| crystal | space group | system | functional | remark | result |
|---|---|---|---|---|---|
| Co2IrMo | #40 | - | BEEF-vdW | doubtful | V/N 12.9 Å³ per atom |
| Cu2O3 (copper sesquioxide) | #43 | - | optB88-vdW | doubtful: it includes the strain energy of another functional's geometry | formation enthalpy -0.66 eV atom⁻¹ |
| Ti2Pd2SiGe | Pmc21 | 4 + 4 superlattice | HSE06 | - | calculated band gap 0.00 eV |
| Sb2S2Te | - | sheet | rev-vdW-DF2 | - | formation enthalpy -0.16 eV atom⁻¹ |
| Bi2Ga2SeS | #10 | superlattice, 2/2 stacking | HSE06+D3 | - | mean separation ⟨d⟩ between sulfur and its 3 closest neighbors 2.400 Å; mean separation ⟨d⟩ between selenium and its 3 closest neighbors 2.504 Å |
| GaIn3Te2S2 | #6 | - | r2SCAN | - | electron band mass 0.23 m₀ |
| ordered Mo0.5W0.5 | #123 | superlattice, 3/3 stacking | r2SCAN | doubtful: differences from other cells or methods may come from unequal k-meshes, smearings or other settings | Hill-averaged shear modulus G_H 133.8 GPa; E_Hill 348.8 GPa |
| Rb2CuAuC4 | P4/mmm | 3 + 3 superlattice | PBEsol | - | V/N 25.1 Å³ per atom |
| Fe2PtNi3 | P4/mmm | - | PBEsol | - | formation enthalpy -0.03 eV atom⁻¹ |
| GaScYLaC | #47 | superlattice, 1/1 stacking | HSE06 | - | calculated band gap 0.00 eV |
| FrKAgAuTe2 | P3m1 | 1 + 1 superlattice | HSE06 | doubtful: the gap is so narrow that the bands may be inverted | harmonic mean of the directional hole effective masses 0.048 m₀ |
| SnPb3SeSTe2 | #6 | superlattice, 2/2 stacking | HSE06 | doubtful: the cells may differ in a second way, such as a distortion that only some of them made, so their differences needn't come from the stated change | strong-absorption onset (α = 10 μm⁻¹) 1.502 eV; reflectance (589 nm) 53.91 %; refractive index at 589 nm 5.852; k at 589 nm 1.959 |
| GaAlNb2Zr2 | #99 | superlattice, 1/1 stacking | SG4 | - | V/N 18.7 Å³ per atom |
| L12 Ni3Pt | - | - | HSE06 | - | calculated band gap 0.00 eV |
| ordered ZrSi0.5Ge0.5 | #14 | superlattice, 2/2 stacking | MS-PBEl | doubtful: it includes the strain energy of another functional's geometry | formation enthalpy -0.90 eV atom⁻¹ |
| GaTi2O | #194 | - | BEEF-vdW | - | DOS within ~0.4 eV of E_F 0.665 states/eV per atom |